With DFT (LDA), we obtain for Si substituting for In in CuHg2InS4 [Pmn21] (1 in 4) a substitution energy of 0.8 eV. With DFT-PBEsol, we obtain for a Zn$_{Ga}$ center in GaAl$_3$PAs$_3$ [No. 25] (1 of 4 replaced) (remark: doubtful) a substitution energy of 0.9 eV. Calculations on Au$_2$SeCl$_2$ [No. 2] with DFT-HSE06 yield a mean electron mass of 0.56 m_e. With PBEsol+DMFT, we obtain for Ca$_3$MnNiO$_6$ [No. 167] (remark: not the ground state) a largest lasting moment of a d shell in the paramagnet of 2.926 μB and a largest instantaneous moment of a d shell of 3.125 μB. With DFT (LDA), we obtain for an isolated sheet of Ga$_2$TeSe [No. 186] (2 layers thick) a hole mass (harmonic mean over directions) of 1.621 m_e. With r2SCAN+SOC, we obtain for a Ti$_{Zr}$ center in Hf$_3$Zr$_3$VBi$_2$ [No. 157] (1 of 9 replaced) (remark: doubtful: it includes the strain energy of another functional's geometry) a substitution energy of 0.6 eV. Calculations on the (001) face of TiPd$_4$Ni$_3$Ge$_4$ [No. 111] (6.4 Å thin film) with DFT-PBEsol yield a density of states within about 0.2 eV of the Fermi level of 0.685 states/eV per atom and a largest spin moment on one atom of 0.000 μB. Calculations on a Sn$_{i}^{0}$ center in CdSnSe$_2$ [No. 2] (24 atoms/cell) with B3LYP yield a computed widest gap near the Fermi level of 0.810 eV and a computed gap between filled and empty levels of 0.810 eV.